Computed values

At the PBEsol level, an Ir3Co(100) slab in Imm2 (6.7 Å thick layer) shows a net moment of 0.53 μB/atom.

At the PBEsol level, TiTaNbMn3 in I4/mmm shows a net moment of 0.04 μB/atom.

According to PBEsol, a Ru3CoNiAl5(110) slab in P4mm (4.2 Å thick layer) has a net moment of 0.16 μB/atom.

According to HSE06, a Ru2Co3(001) slab in Immm (12.6 Å thick layer) has a net moment of 1.75 μB/atom.

At the r2SCAN level, the (101) surface of TiFe3Al2 in P4/mmm (10.9 Å film) (remark: doubtful) shows a net moment of 0.58 μB/atom.

At the optB88-vdW level, ferrous pyrophosphate in C2/m shows a net moment of 0.73 μB/atom.

According to SOGGA, MgNi3 in P63/mmc has a net moment of 0.28 μB/atom.

At the PBEsol+SOC level, CeSbTe in P4/nmm shows a net moment of 0.16 μB/atom.